Crystal; Space group; System; Theory; Energy relative to the unstrained cell [meV/atom]; Mean in-plane stress, positive in tension [GPa]
ordered Cd0.5Zn0.5S; P3m1; -1% biaxial strain in the (0001) plane; Stillinger-Weber (force field); 2.162; -1.570